Calculated properties

Heusler VMn2Al (Fm-3m) / DFT (PBEsol) (remark: doubtful) / N(E) within ~0.4 eV of E_F: 0.695 states/eV per atom / spin polarisation near the Fermi level: -75.69 % / largest local magnetic moment (spin contribution): 1.329 Bohr magnetons; vs experiment: ordered moment 1.5 μB (L21, for Mn, 298 K, neutron powder diffraction)
tetragonal FeTe, neutral native Fe interstitial (Fe_i), 32-atom cell / rVV10 / N(E) within ~0.4 eV of E_F: 0.753 states/eV per atom / spin polarisation near the Fermi level: 8.29 % / M_tot per cell: 35.19 Bohr magnetons / largest local magnetic moment (spin contribution): 2.249 Bohr magnetons
orthorhombic ZrTi2O (Cmmm), neutral vacant Zr site (Va_Zr) (4-fold site), 32-atom cell / DFT (PBE) / N(E) within ~0.4 eV of E_F: 0.834 states/eV per atom
Ba4BiP (Cmcm) / DFT (PBEsol) / N(E) within ~0.4 eV of E_F: 0.618 states/eV per atom
orthorhombic NbW3Se8 (Pmm2) / r2SCAN+rVV10 / N(E) within ~0.4 eV of E_F: 0.239 states/eV per atom
monoclinic HfTi2NbN4 (C2/m), Zr on the Hf site (Zr_Hf), 16.7% Zr / DFT (PBEsol) / N(E) within ~0.4 eV of E_F: 0.388 states/eV per atom
MgPbCSe (R3m), neutral Se-on-C antisite, 28-atom cell / PBE+D3(BJ) / N(E) within ~0.4 eV of E_F: 0.181 states/eV per atom
L11 PtPd (R-3m), neutral Pd-on-Pt antisite, 32-atom cell / r2SCAN meta-GGA (remark: doubtful) / N(E) within ~0.4 eV of E_F: 1.484 states/eV per atom
tetragonal Mn5Fe3 (I4/mmm), neutral vacant Mn site (Va_Mn) (next to 4 Fe and 8 Mn), 32-atom cell / DFT (PBEsol) / N(E) within ~0.4 eV of E_F: 1.569 states/eV per atom / spin polarisation near the Fermi level: -0.04 % / M_tot per cell: 0.104 Bohr magnetons / largest local magnetic moment (spin contribution): 0.045 Bohr magnetons
LaLuRh6B4 (P6/mmm), neutral B vacancy (site 2 of 2), 36-atom cell / DFT (PBE) / N(E) within ~0.4 eV of E_F: 0.402 states/eV per atom
monoclinic Pt5PdSi3 (C2), Au on the Pd site (Au_Pd), 1 in 4 / DFT (PBE) / N(E) within ~0.4 eV of E_F: 0.280 states/eV per atom
orthorhombic GeSi4C (Imm2) / GFN1-xTB (tight binding) / N(E) within ~0.4 eV of E_F: 0.090 states/eV per atom